Computed values

Ga4P2AsSb (Cm) | r2SCAN | volume: 22.9 Å³ per atom
SrBa2Na3AsSb2 (Amm2) | PET-MAD-S 1.6 (machine-learned potential) | volume: 32.7 Å³ per atom
Co2PtNi3Al6 (P2/m) | PET-OMat-S (machine-learned potential) | volume: 12.4 Å³ per atom
V4GaPb (P4/mmm) | r2SCAN | volume: 15.2 Å³ per atom
PtTiSe4 (C2/m) | HSE06+D3 | volume: 21.6 Å³ per atom
GaIn2AlAs4 (P-42m) | PET-MAD-S 1.6 (machine-learned potential) | volume: 25.5 Å³ per atom
InSbS3 (C2/m) | SevenNet-l3i5+D3(BJ) (machine-learned potential) | volume: 23.6 Å³ per atom
V2WNbS5Te3 (Pm) | SCAN+rVV10 | volume: 21.5 Å³ per atom